{"compound": "Na2UO3", "space_group": "C2/m", "method": "DFT (PBEsol)", "smallest interatomic separation [angstrom]": 2.236}
{"compound": "BiRhBr6", "space_group": "C2", "system": "2D sheet, 3 layers", "method": "r²SCAN+rVV10", "calculated VBM–CBM gap [eV]": 1.59}
{"compound": "MgSn4ZnO6", "system": "neutral Mg-on-Sn antisite (site 3 of 4) in a sheet, 36-atom cell", "method": "HSE06 hybrid DFT", "calculated widest DOS gap near the Fermi level EF [eV]": 3.246, "calculated electronic gap between occupied and empty levels [eV]": 3.246}
{"compound": "Ba8Au2P", "space_group": "C2/m", "system": "(110) facet, 15.9 Å film", "method": "DFT (PBEsol)", "γ_surf [J/m²]": 0.41}
{"compound": "MgCdSSe", "space_group": "Pmc21", "system": "(010) facet, 7.2 Å film", "method": "PBEsol+D3", "remark": "doubtful: it includes the strain energy of another functional's geometry", "γ_surf [J/m²]": 0.55}
{"compound": "Nb2Mo6CN7", "space_group": "P3m1", "method": "mBEEF", "DOS within ~0.4 eV of EF [states/eV per atom]": 0.312}
{"compound": "Ti3Ru8Al5", "space_group": "I4mm", "system": "neutral Ru-site vacancy (site 4 of 4), 32-atom cell", "method": "r²SCAN+rVV10", "DOS within ~0.4 eV of EF [states/eV per atom]": 0.576}
{"compound": "CaAu3Sn3", "space_group": "P21/m", "system": "(010) facet, 9.4 Å film", "method": "DFT (PBEsol)", "electron work function [eV]": 4.02}
{"compound": "PrAgSb2", "space_group": "P4/nmm", "method": "HSE12", "net magnetization [μB per atom]": 0.51}
{"compound": "ZrMnIr", "space_group": "C2/m", "method": "r2SCAN meta-GGA", "DOS within ~0.4 eV of EF [states/eV per atom]": 0.783, "spin polarization P close to the Fermi level [%]": -0.01, "maximum site-projected spin moment [Bohr magnetons]": 3.022}
{"compound": "K2HgGeSe4", "space_group": "I-42m", "system": "(100) surface, 11.9 Å film", "method": "HSE06 hybrid DFT", "γ_surf [J/m²]": 0.18}
{"compound": "YSc2Ga3N6", "space_group": "C2/m", "system": "neutral Ga vacancy (site 1 of 2), 36-atom cell, from the pure elements", "method": "PET-OMat-S+D3(BJ) (machine-learned potential)", "E_form [eV]": 5.34}
{"compound": "MgScAu4Al2", "space_group": "R-3m", "system": "neutral Au antisite on the Sc site, 32-atom cell, from the pure elements", "method": "PET-OMat-S (machine-learned potential)", "E_form [eV]": 2.13}
{"compound": "W2S3Se", "space_group": "P21/m", "system": "sheet, 1 layer", "method": "HSEsol", "remark": "doubtful", "ionization potential [eV]": 6.17}
{"compound": "CoPdSn2", "space_group": "P-3m1", "system": "(10-10) surface, 3.4 Å film", "method": "DFT (PBEsol)", "electron work function [eV]": 4.41}
{"compound": "Hf3RuZn2", "space_group": "P4/mmm", "system": "(110) surface, 6.9 Å film", "method": "N12", "remark": "doubtful: it includes the strain energy of another functional's geometry", "γ_surf [J/m²]": 2.04}